PBEsol predicts that randomly distributed substitutional F on Rh sites in RhAl (rhodium aluminide) (Pm-3m) (6% of Rh sites, equivalent to 2.8 per 100 total lattice sites) (remark: many defects may have changed form on relaxing) has a typical nearest-neighbor distance d(F–F) of 4.73 Å, a typical dNN(F→Rh) of 2.60 Å, a typical dNN(F→Al) of 1.98 Å, a typical nearest-neighbor distance d(Rh–Rh) of 2.95 Å, a typical dNN(Rh→Al) of 2.55 Å and a typical nearest-neighbor distance d(Al–Al) of 2.95 Å.
harmonic transition-state theory on rev-vdW-DF2 gives the Langmuir–Hinshelwood step HCOOH* + F* → HCOO* + HF* on the (110) surface of Mo precovered with 10.7 F per nm² (in-plane cell area 1.12 nm²) (remark: this method missed its lab check on clean surfaces' barriers; the layer rearranges into a higher form than its reference, and a lower one may exist; the layer has a lower arrangement that the search missed) a log10 of the forward rate constant in site⁻¹ s⁻¹ at 200 °C and unit coverages of 8.1, a log10 of the forward rate constant in site⁻¹ s⁻¹ at 300 °C and unit coverages of 8.8 and a log10 of the forward rate constant in site⁻¹ s⁻¹ at 400 °C and unit coverages of 9.4.
PBEsol gives Mo2As3 (C2/m) (r2SCAN structure, axes b < c < a) a mean Fermi velocity vF of 3.11 ×10⁵ m/s.
ωB97X-D3(BJ) gives gaseous Sc(NH2)2⁺ (singlet, cation of: diamidoscandium) a net atomic charge of scandium in the Hirshfeld scheme of 1.18 e and a net charge of each amido ligand from Hirshfeld population analysis of -0.09 e.